First-principles data

| formula | symmetry | case | theory | remark | surface energy γ [J m⁻²] |
|---|---|---|---|---|---|
| Ni₃CuSn₃ intermetallic | #8 | (010) surface plane, 10.1 Å slab | HSE | doubtful: it includes the strain energy of another functional's geometry | 1.15 |